r²SCAN gives interfacial arsenic impurity on silicon lattice sites, ScSi(010) on Si(001) (2D concentration of 0.42×10¹⁴ atoms per cm²) (remark: the Fermi level reaches a band edge; an idealized interface; this method failed its lab check) an n-type SBH modulation by the interfacial dopant, relative to the undoped contact of 0.00 eV. a dielectric-dependent hybrid with spin–orbit coupling gives the CaSnO3/SrHfO3 heterojunction, coherently strained to (001)-oriented NdScO3 a VBO (CaSnO3 relative to SrHfO3) of -0.267 eV, a calculated band gap E_g of CaSnO3 of 4.693 eV and a calculated band gap E_g of SrHfO3 of 6.321 eV.